crystal	symmetry	case	functional	remark	net μ_spin per cell [μ_B]	highest spin moment of any atom [μ_B]
trigonal SiC (silicon carbide)	P3m1	N replacing C (site 3 of 5), site fraction 1/20	PBEsol+D3(BJ)	doubtful	0.002	0.000